KCd2InTe2Se2 (Fmm2) was studied in MACE-MPA-0 (machine-learned potential), where its ΔE_f equals -0.6 eV atom⁻¹.
Within OFR2, CsRb2KH4 (Cmmm) is found to have a ΔE_f of -0.2 eV atom⁻¹.